Simulation summary

## Zn7Co2MgO10 [P3m1]
PBE+U results
largest single-site spin moment (m_max): 2.700 μB

## ZrTiN2 [P4/mmm]
r2SCAN results
average volume per atom: 11.0 Å³/atom